First-principles data

r2SCAN on HSE06 geometries run on alpha-GaN, Li(i)-Mn(Ga) complex, charge 0, spin 5/2, about Cs symmetry, nucleus: Ga with 4 N at 1.93 to 1.96 Å, 3.14 Å from the atom with the most spin, mean of 2 alike finished: ⁶⁹Ga nuclear quadrupole coupling eQV_zz/h = -5.12 MHz, local spin population from Voronoi analysis = 0.007 electrons